With rev-vdW-DF2, we obtain for the band of the Si-O stretch of OH bonded to Si (one mode per cell) at the reacting site before the step O-HfCl(OH)2* + H2O → O-Hf(OH)3* + HCl (earlier: HfCl4 binds at O-H and loses Cl as HCl, then H2O replaces the grafted group's Cl with OH, releasing HCl (twice)) on α-cristobalite SiO2(101) with a single-silanol density of 4.9 nm⁻² (1.6 nm² supercell) (remark: such values missed their lab check in r2SCAN+rVV10) a harmonic wavenumber of 923 cm-1.